Formula, Symmetry, Functional, Result
Pd₅Cu₂Sn, I4/mmm, DFT (r2SCAN), Pd 4d PDOS per atom integrated over occupied states 9.4; centre of gravity of the occupied Pd 4d states with respect to the Fermi energy -2.84 eV; Cu 3d PDOS per atom integrated over occupied states 9.8; centre of gravity of the occupied Cu 3d states with respect to the Fermi energy -2.04 eV; Sn 5s PDOS per atom integrated over occupied states 1.3; centre of gravity of the occupied Sn 5s states with respect to the Fermi energy -8.26 eV
CaIrF6, C2/m, r2SCAN+rVV10, Ir 5d PDOS per atom integrated over occupied states 6.4; centroid of the occupied Ir 5d PDOS (E_VBM = 0) -3.34 eV; F 2p PDOS per atom integrated over occupied states 5.6; centroid of the occupied F 2p PDOS (E_VBM = 0) -4.62 eV